{"compound": "hydroxylated α-cristobalite SiO₂(101) (single silanols, 4.9 OH/nm²)", "system": "reaction O-GaEt(OH)* + H2O → O-Ga(OH)2* + C2H6 (co-reactant's ligand exchange; following O-H* + GaEt3 → O-GaEt2* + C2H6 and then O-GaEt2* + H2O → O-GaEt(OH)* + C2H6; the grafted Ga is bonded to one O and one OH of the surface), slab area 1.63 nm² per cell", "method": "HSE06-D3(BJ)//r²SCAN+rVV10", "remark": "r2SCAN+rVV10 missed its lab check on barriers; a higher saddle may lie on the way", "activation energy from the adsorbed state [eV]": 1.97, "saddle-point energy relative to the reactant asymptote [eV]": 0.97, "Ea,rev from an intermediate [eV]": 1.85}